At the r²SCAN+U level, VTcO4 (space group I41md) (remark: the magnetic order is undecided) shows a net magnetic moment of 0.67 μB/atom.

At the r²SCAN level, orthorhombic AlCo2CaSi2 (space group Cmcm) shows a net magnetic moment of 0.00 μB/atom.

At the r²SCAN level, orthorhombic PtZr4Si4 (space group Amm2) shows a net magnetic moment of 0.00 μB/atom.

At the r²SCAN+rVV10 level, triclinic Sn6S42P12 (space group P1) shows a net magnetic moment of 0.00 μB/atom.

According to r²SCAN, monoclinic GaFeB (space group P2/c) (remark: the magnetic order is undecided) has a net magnetic moment of 0.63 μB/atom.

According to r²SCAN+U+rVV10, Fe2OCl4 (space group C2/m) has a net magnetic moment of 0.00 μB/atom.

According to r²SCAN+rVV10, rhombohedral MgSr3As6O18I2 (space group R3) has a net magnetic moment of 0.00 μB/atom.

According to r²SCAN+rVV10, cubic Mn2Nb (space group Fd-3m) has a net magnetic moment of 0.00 μB/atom.

At the r²SCAN level, Ba2Sb2Te5 (space group I4/mmm) shows a net magnetic moment of 0.00 μB/atom.

According to r²SCAN, orthorhombic K9MnGa4O14H4F4 (space group C222) has a net magnetic moment of 0.00 μB/atom.

According to r²SCAN, K3Sr5Nb4V4O24 (space group C2) has a net magnetic moment of 0.00 μB/atom.

According to r²SCAN, ScGaAl2O6 (space group Pna21) has a net magnetic moment of 0.00 μB/atom.